| Compound | Space group | Case | Theory | Remark | Volume [Å3/atom] |
|---|---|---|---|---|---|
| Zr4HfAlN6 | C2/m | +1% biaxial strain in the (001) plane | HISS | - | 12.9 |
| Ga$_{2}$SiSe | I-42d | - | PBEsol | - | 22.9 |
| PbTiAs2O8 | C2/m | +4.5% biaxial strain in the (010) plane | r2SCAN | - | 15.0 |
| YOBr | P4/nmm | - | vdW-DF-cx | doubtful: it relaxed to a cell whose proportions differ from the given one's by over 8% | 19.4 |